Computed values

[r²SCAN] CuPdTa3 (I4mm, no. 107): elastic constant C11 = 269 GPa, elastic constant C12 = 190 GPa, elastic constant C13 = 160 GPa, elastic constant C33 = 309 GPa, elastic constant C44 = 96.3 GPa, elastic constant C66 = 109 GPa
[r2SCAN+rVV10] Mn4In4Se5S5 (Cm): elastic constant C11 = 55.6 GPa, elastic constant C12 = 17.1 GPa, elastic constant C13 = 21.8 GPa, elastic constant C22 = 85.8 GPa, elastic constant C23 = 37.2 GPa, elastic constant C33 = 77.7 GPa
[r²SCAN] AgPdSc (Cmcm, no. 63): elastic constant C44 = 33.7 GPa, elastic constant C55 = 47.4 GPa, elastic constant C66 = 57.4 GPa
[r2SCAN+rVV10] C12H7N2O7Pr (Cc, no. 9): elastic constant C44 = 12.9 GPa, elastic constant C55 = 18.3 GPa, elastic constant C66 = 16.5 GPa, elastic constant C15 = 21.0 GPa, elastic constant C25 = -0.6 GPa, elastic constant C35 = 2.2 GPa
[r²SCAN] Al2O7Si2 (C2/m, no. 12): elastic constant C44 = 135 GPa, elastic constant C55 = 90.8 GPa, elastic constant C66 = 62.7 GPa, elastic constant C15 = 74.5 GPa, elastic constant C25 = -5.8 GPa, elastic constant C35 = -8.5 GPa
[r²SCAN] Hf5MoN6 (C2/m, no. 12): elastic constant C46 = 63.0 GPa
[r²SCAN] Ti4GaSn (C2/m): elastic constant C11 = 202 GPa, elastic constant C12 = 101 GPa, elastic constant C13 = 66.4 GPa, elastic constant C22 = 169 GPa, elastic constant C23 = 103 GPa, elastic constant C33 = 210 GPa
[r2SCAN+U] Ba3Fe2MgO9 (P-3m1, no. 164): elastic constant C11 = 236 GPa, elastic constant C12 = 75.1 GPa, elastic constant C13 = 56.1 GPa, elastic constant C33 = 248 GPa, elastic constant C44 = 69.1 GPa, elastic constant C14 = 22.4 GPa
[r2SCAN+rVV10] Bi3GePt2 (Pm, no. 6): elastic constant C11 = 124 GPa, elastic constant C12 = 96.8 GPa, elastic constant C13 = 73.0 GPa, elastic constant C22 = 123 GPa, elastic constant C23 = 65.3 GPa, elastic constant C33 = 186 GPa
[r2SCAN+rVV10] Ba4Te3S (P2/c): elastic constant C46 = 11.0 GPa
[r²SCAN] LaGaAl2 (Cmcm): elastic constant C11 = 94.9 GPa, elastic constant C12 = 50.3 GPa, elastic constant C13 = 38.6 GPa, elastic constant C22 = 108 GPa, elastic constant C23 = 35.6 GPa, elastic constant C33 = 154 GPa
[r²SCAN] As4Ca2HfSc (P2/m, no. 10): elastic constant C44 = 54.8 GPa, elastic constant C55 = 53.6 GPa, elastic constant C66 = 42.2 GPa, elastic constant C15 = -20.5 GPa, elastic constant C25 = 21.1 GPa, elastic constant C35 = -0.6 GPa